Simulation summary

Task: estimate the r²SCAN result for an O atom (bonded to 2 Ga and 2 Zn; 2.84 Å from the defect) at an O vacancy holding two H (charge 0; as two H on metals; the missing O was bonded to 2 Ga and 1 Zn; nearest metals Zn at 1.7 Å, Ga at 2.3 Å, Ga at 2.3 Å, Zn at 3.4 Å and Ga at 3.4 Å) in gallium zinc oxide (amorphous, 1 Ga per 2 Zn) (remark: not checked against measurements; a learned potential made the glass; with the core hole its sign may differ).
Answer: initial-state O 1s core-level shift (CLS) from the mean O binding energy in the defect-free film -0.09 eV and O 1s binding energy shift without final-state effects, relative to the same atom in the absence of the defect 0.00 eV

Q: What does r²SCAN give for an O vacancy holding one H (charge +1) in amorphous multicomponent oxide with In, Ga and Zn cations in a mole ratio of 1:4:1 (remark: not checked against measurements; a learned potential made the glass; without the cell's charged background, about 0.2 eV higher per unit of positive charge; with the core hole its sign may differ; some sites include a lasting rearrangement of the glass)?
A: The O 1s core-level shift ΔE$_B$ in the initial-state approximation, averaged over all O within 4 Å of the defect and referenced to those atoms without the defect (mean value for 24 sites) is 0.13 eV, the initial-state chemical shift of the O 1s binding energy (average for neighbouring O atoms up to 4 Å from the defect, relative to their own defect-free values, lower end of the range over 24 sites) is -0.30 eV and the ΔBE(O 1s) (initial state, with defect minus without for the same atoms, mean over O at r ≤ 4 Å from the defect, max over 24 sites) is 0.30 eV.

Q: What does r²SCAN give for an O atom (bonded to 3 In and 1 Zn; 2.68 Å from the defect) at an O vacancy holding one H (charge -1; as H on metal; the missing O was bonded to 3 In; nearest metals In at 1.9 Å, In at 2.0 Å, In at 2.7 Å, Zn at 3.0 Å and Zn at 3.1 Å) in indium zinc oxide (amorphous, 2 In per 1 Zn) (remark: not checked against measurements; a learned potential made the glass; it may ionize in a larger cell; metals trap two of the electrons, and in HSE06 such forms are almost never as stable as charge +1; without the cell's charged background, about 0.2 eV higher per unit of positive charge; with the core hole its sign may differ)?
A: The initial-state O 1s core-level shift (CLS) from the mean O binding energy in the defect-free film is 0.50 eV and the O 1s binding energy shift without final-state effects, relative to the same atom in the absence of the defect is 0.30 eV.

Q: What does r²SCAN give for an O atom (bonded to 1 In and 3 Ga; to 1 In and 2 Ga without the defect; 3.81 Å from the defect) at an O vacancy (charge +2; the missing O was bonded to 3 In and 1 Ga; nearest metals Ga at 2.3 Å, In at 2.3 Å, In at 2.4 Å, In at 2.7 Å and Ga at 2.9 Å) in indium gallium oxide (amorphous, 1 In per 2 Ga) (remark: not checked against measurements; a learned potential made the glass; without the cell's charged background, about 0.2 eV higher per unit of positive charge; with the core hole its sign may differ)?
A: The initial-state O 1s core-level shift (CLS) from the mean O binding energy in the defect-free film is 0.21 eV and the O 1s binding energy shift without final-state effects, relative to the same atom in the absence of the defect is -0.22 eV.